Computed values

Task: estimate the r2SCAN result for a (11-21) grain boundary in Ru with S for its roomy atom.
Answer: segregation energy per defect -1.96 eV, boundary energy -0.477 J/m², excess volume 0.631 Å and specific resistance 0.8413 fΩ m²

Task: estimate the kinetic Monte Carlo on r2SCAN (VASP) result for O adsorbed on monolayer Ru on Pt(111) after exposure to 30 L of O2 at 400 K.
Answer: oxygen coverage 0.46 ML